First-principles data

DFT-r2SCAN run on LaMg₂Ag (space group Cmcm) finished: R(450 nm) = 68 %, R(550 nm) = 69 %, R(633 nm) = 69 %, R(650 nm) = 69 %